Task: estimate the r²SCAN result for tin sesquioxide (Sn2O3) (No. 148) (temperature: 300, carriers: holes, doping: 19).
Answer: mobility of holes at 300 K by AMSET along the second-best axis 33 cm²/(V s), share of polar phonons in the pure crystal's scattering of holes at 300 K 95 %, rate at which polar phonons scatter holes in the pure crystal at 300 K 50.3 per ps, mobility with 10¹⁹ holes per cm³ at 300 K by AMSET 30 cm²/(V s), conductivity with 10¹⁹ holes per cm³ at 300 K by AMSET 49 S/cm and peak power factor with holes at 300 K by AMSET along the best axis 5.8 μW/(cm K²)